Simulation summary

rev-vdW-DF2 run on surface reaction WF6(ads) + Si(ads) → WF5(ads) + SiF(ads) on W(110) (remark: this method puts whole depositions too far uphill; an adsorbed state has a lower form, perhaps behind a barrier) finished: reaction energy (each species adsorbed separately) = -2.30 eV